Computed values

MgBe2Te3 (Cc) | r2SCAN+rVV10 | field gradient Vzz (Mg) 0.33 ×10²¹ V/m² | field gradient's asymmetry (Mg) 0.72 | quadrupole coupling size (Mg) 1.61 MHz | highest NQR line (Mg) 0.447 MHz
Er3O2F5 (Pnma) | r2SCAN shifted to the HSE06 gap (remark: 4f levels left out) | onset of direct absorption at 1 per μm 8.01 eV | calculated onset above band gap 0.52 eV | onset of direct absorption at 10 per μm 8.42 eV | direct absorption at 589 nm 0.00 per μm | efficiency of an ideal solar cell 0.5 μm thick by direct absorption 0.0 %